Calculated properties

MgLa₂SiSe₆ (R3̄, #148) / DFT-LDA / hole effective mass (harmonic mean over directions) 0.444 m0
cyanogen (Pbca, #61), ε_biax = +1% in the (001) plane / HSE06+D3 / longest center-to-vertex distance in the N coordination polyhedron 1.153 angstrom
La₂AgAs₂O (C2/m, #12) / DFT (PBEsol) / density 7.065 g/cc / average distance from each atom to its closest neighbor 2.463 angstrom / unit-cell parameter a 15.03 angstrom / unit-cell parameter b 4.382 angstrom / unit cell dimension c 10.80 angstrom / conventional unit cell angle β 133.2 °
CoRh₄ (I4/m, #87), lattice parameters set to IrRh₄ values / HSE06 hybrid DFT / DOS within ~0.2 eV of EF 0.702 states/eV per atom / spin polarization ratio near the Fermi energy 4.19 % / highest spin moment of any atom 2.537 Bohr magnetons
Ag₂SnPbTe₄ (Fmm2, #42) / DFT-LDA (remark: doubtful: the gap is so narrow that the bands may be crossed or inverted) / calculated E_gap 0.11 eV
AlSc2InN4 (P2/m) / DFT (PBEsol) / B0 212 GPa
Y₄AgZn (P4/mmm, #123) / vdW-DF-C09 / cell volume per atom 25.2 A^3/atom
TiCoPtAl (F4̄3m, #216) / r2SCAN+rVV10 (remark: without LO-TO splitting) / highest-frequency Γ mode without LO–TO splitting 312 cm-1